Q: What does ωB97M-V//ωB97X-D3(BJ) give for the F⁻ + PdO⁺ ion-pair channel of gas-phase PdOF under electron impact (remark: not checked against measurements)?
A: The thermochemical onset at 0 K is 9.17 eV.

Task: estimate the r²SCAN-D4//ωB97X-D3(BJ) result for the gas-phase dissociative ionization e⁻ + GeH2(OMe)2 → GeH2(OMe) + OCH3⁺ (rearranged) + 2 e⁻ (remark: not checked against measurements).
Answer: thermochemical onset at 0 K 11.04 eV

Task: estimate the ωB97M-V//ωB97X-D3(BJ) result for the gas-phase dissociative electron attachment e⁻ + SnF(dmamp) → SnF⁻ + dmamp (dmamp: 1-dimethylamino-2-methyl-2-propoxo) (remark: not checked against measurements).
Answer: thermochemical onset at 0 K 3.28 eV

Q: What does ωB97M-V//ωB97X-D3(BJ) give for the gas-phase dissociative electron attachment e⁻ + MoO(Me-amd) → MoO + Me-amd⁻ (Me-amd: N,N'-dimethylacetamidinato) (remark: not checked against measurements)?
A: The thermochemical onset at 0 K is 2.91 eV.

Task: estimate the B2GP-PLYP-D3(BJ)//ωB97X-D3(BJ) result for dissociative ionization of gaseous Fe(PF3)2 to Fe(PF3)⁺ + PF3 + 2e⁻ by electron impact (remark: not checked against measurements; spin-contaminated).
Answer: thermochemical onset at 0 K 7.52 eV

Q: What does PBE0-D3(BJ)//ωB97X-D3(BJ) give for the gas-phase dissociative ionization e⁻ + Zr(OtBu)4 → Zr(OtBu)3 + OtBu⁺ (rearranged) + 2 e⁻ (remark: not checked against measurements)?
A: The thermochemical onset at 0 K is 10.78 eV.

Q: What does B2GP-PLYP-D3(BJ)//ωB97X-D3(BJ) give for the gas-phase dissociative ionization e⁻ + AlMe2(NMe2) → AlMe(NMe2) + CH3⁺ + 2 e⁻ (remark: not checked against measurements)?
A: The thermochemical onset at 0 K is 13.27 eV.

Q: What does PBE0-D3(BJ)//ωB97X-D3(BJ) give for the gas-phase dissociative electron attachment e⁻ + SnHEt3 → SnEt3⁻ + H (remark: not checked against measurements)?
A: The thermochemical onset at 0 K is 1.57 eV.

Q: What does B2GP-PLYP-D3(BJ)//ωB97X-D3(BJ) give for dissociative electron attachment to gas-phase IrO2Cl yielding IrOCl⁻ + O (remark: not checked against measurements; a ground state's spin is unsure; spin-contaminated)?
A: The thermochemical onset at 0 K is 2.64 eV.

Q: What does ωB97M-V//ωB97X-D3(BJ) give for dissociative electron attachment to gas-phase SiH3(SH) yielding SiH2(SH)⁻ + H (remark: not checked against measurements)?
A: The thermochemical onset at 0 K is 2.05 eV.

Q: What does r²SCAN-D4//ωB97X-D3(BJ) give for the gas-phase ion-pair formation e⁻ + InMe2(OMe) → InMe(OMe)⁺ + CH3⁻ + e⁻ (remark: not checked against measurements)?
A: The thermochemical onset at 0 K is 9.13 eV.

Task: estimate the PBE0-D3(BJ)//ωB97X-D3(BJ) result for the gas-phase dissociative electron attachment e⁻ + Nb(NtBu)Cl → Nb(NtBu) + Cl⁻ (remark: not checked against measurements).
Answer: thermochemical onset at 0 K 1.12 eV

Task: estimate the CCSD(T)//ωB97X-D3(BJ) result for the gas-phase ion-pair formation e⁻ + ZrCpBr → ZrCp⁺ + Br⁻ + e⁻ (remark: not checked against measurements).
Answer: thermochemical onset at 0 K 7.21 eV

Q: What does B2GP-PLYP-D3(BJ)//ωB97X-D3(BJ) give for the gas-phase dissociative ionization e⁻ + CuCl(NCMe) → CuCl⁺ + MeCN + 2 e⁻ (NCMe: acetonitrile) (remark: not checked against measurements)?
A: The thermochemical onset at 0 K is 12.02 eV.

Task: estimate the ωB97M-V//ωB97X-D3(BJ) result for the gas-phase dissociative electron attachment e⁻ + InMe3(PMe3) → InMe3⁻ + PMe3 (remark: not checked against measurements).
Answer: thermochemical onset at 0 K 0.49 eV

Task: estimate the r²SCAN-D4//ωB97X-D3(BJ) result for dissociative ionization of gaseous Hf(NH2)2 to Hf(NH2)⁺ + NH2 + 2e⁻ by electron impact (remark: not checked against measurements; the spin-orbit correction may lower a closed shell slightly too much).
Answer: thermochemical onset at 0 K 10.39 eV